{"formula": "MnCo4In3", "sg": "R-3m", "case": "+0.5% biaxial strain in the (0001) plane", "xc": "r²SCAN", "remark": "doubtful", "energy relative to the unstrained cell [meV/atom]": 0.701, "mean in-plane stress, positive in tension [GPa]": 1.382}